Computed values

- thallium monoselenide in Fm-3m, No. 225: DFT-r2SCAN spin polarization of the current (negative for minority spin) 0.00 %, ω_p,min over all directions 6.13 eV, max. eigenvalue of the ω_p tensor 6.13 eV, ρ × λ 11.4 10⁻¹⁶ Ω m², ρ_0λ along the optimal transport axis 11.4 10⁻¹⁶ Ω m², resistivity–mean free path product along the least favorable axis 11.4 10⁻¹⁶ Ω m²
- cubic CuCs2SbCl6, temperature: 300, bands: hse06, carriers: electrons, doping: 19: r²SCAN's bands fitted to HSE06's (with spin-orbit coupling) HSE06+SOC band gap of the bands used 1.67 eV
- RaLiN in P2_13, No. 198: r²SCAN+rVV10 bulk modulus 43 GPa
- W2TaB in Cmcm, No. 63: r²SCAN, harmonic min ω_opt(Γ) (r2SCAN, < 0 if imaginary) 93 1/cm, r2SCAN maximum zone-center phonon frequency without the nonanalytic correction 622 1/cm, min. cell-doubling phonon freq. (r2SCAN, imaginary as negative) 49 1/cm, r2SCAN most negative phonon frequency (0 if no imaginary modes) 0 1/cm, maximum phonon frequency (r2SCAN) 681 1/cm, r²SCAN mean phonon frequency 273 1/cm